{"compound": "fragmentation of gas-phase MoH(CO)3⁺ to CO⁺ and neutral MoH(CO)2", "method": "ωB97M-V//ωB97X-D3(BJ)", "remark": "not checked against measurements", "D(0 K) [eV]": 8.49}
{"compound": "fragmentation of gas-phase Mo(CO)5(PF3)⁺ to CO⁺ and neutral Mo(CO)4(PF3)", "method": "ωB97M-V//ωB97X-D3(BJ)", "remark": "not checked against measurements; far from the other functionals", "D(0 K) [eV]": 7.78}